| Crystal | Symmetry | Case | Functional | Remark | Result |
|---|---|---|---|---|---|
| SrMgCuSi2 | I-4m2 | - | r²SCAN | - | formation energy per atom -0.4 eV atom⁻¹ |
| SnAuAgIn | I-4m2 | - | r2SCAN-L | - | formation energy per atom 0.0 eV atom⁻¹ |
| TiNiRu5 | P4/mmm | - | optB86b-vdW+SOC | - | density of states within about 0.2 eV of the Fermi energy 1.278 states/eV per atom |
| LaPtO4 | P-1 | cell parameters taken from LaNiO4 | PBEsol | - | lowest q = 0 optical phonon frequency ν_opt (minus sign if imaginary) 85.29 cm⁻¹ |
| Mn3Pb | P63/mmc | - | rev-vdW-DF2 | doubtful: it includes the strain energy of another functional's geometry | formation energy per atom 0.6 eV atom⁻¹ |
| Nb3Pd | Pm-3n | - | OFR2 | - | formation energy per atom -0.2 eV atom⁻¹ |
| Sc2SiGeO7 | Cm | biaxially strained by -1.5% in the (001) plane | AK13 | - | calculated band gap 5.1 eV |
| ZrNiCuAl | P-3m1 | - | PET-OMat-S (machine-learned potential) | - | atomic volume 15 Å3/atom |
| GaMg2Ge | R3m | - | r²SCAN | - | atomic volume 21 Å3/atom |
| Mo2SSe3 | P-1 | - | rev-vdW-DF2 | doubtful: it includes the strain energy of another functional's geometry | formation energy per atom -0.6 eV atom⁻¹ |
| Ta3WNi2 | Fmm2 | - | MACE-MPA-0 (machine-learned potential) | - | compression modulus 255 GPa |
| SrAgO2 | P4/mmm | - | r2SCAN+D4 | - | atomic volume 15 Å3/atom |
| Ba3SrCl4Br4 | I4mm | - | PBEsol | - | G_VRH 11.80 GPa; Hill-averaged Young's modulus 31.48 GPa; maximum zone-centre vibrational frequency of the computational cell 173.2 cm⁻¹; energy relative to the composition-weighted average of SrClBr and BaClBr in their P4/nmm forms 3.915 meV/atom; Poisson's ratio from the Hill-averaged bulk and shear moduli 0.334; polycrystalline P-wave velocity 3.421 km/s |
| SnSi7 | Amm2 | +2.25% [001] uniaxial strain | PBEsol | without LO-TO splitting | highest-frequency Γ mode without LO–TO splitting 481 cm⁻¹ |
| Ti2WAl3 | P-3m1 | - | PBEsol | - | formation energy per atom -0.2 eV atom⁻¹ |
| Nb2CN | Pmma | - | r²SCAN | - | formation energy per atom -1.0 eV atom⁻¹ |
| PbGe2Si5 | Pmm2 | - | HSE06 | - | CBM effective mass 0.26 m₀ |
| Zr2RuPd | Fm-3m | - | optB88-vdW | - | formation energy per atom -0.6 eV atom⁻¹ |
| Al7P2N3Sb2 | R3m | - | HSE06 | - | atomic volume 17 Å3/atom |
| ZrNbGaC | P-6m2 | - | r²SCAN | - | calculated band gap 0.0 eV |
| BaTa2O6 | P-31m | biaxially strained by -3% in the (11-20) plane | r²SCAN | - | strain energy per atom 11.79 meV/atom; average in-plane normal stress (+ tensile, − compressive) -4.057 GPa |
| Ir4CuAl3 | P4/mmm | - | HSE06 | doubtful: it includes the strain energy of another functional's geometry | formation energy per atom -0.9 eV atom⁻¹ |
| Mg5VO6 | C2/m | - | r²SCAN | - | largest local magnetic moment (spin contribution) 2.374 μB |
| CaLa2SnO | P4/mmm | - | PBEsol | - | formation energy per atom -1.6 eV atom⁻¹ |